{"compound": "B2NP", "space_group": "R3m", "system": "(11-20) surface, 8.7 Å film", "method": "PBEsol", "ionization potential [eV]": 4.82}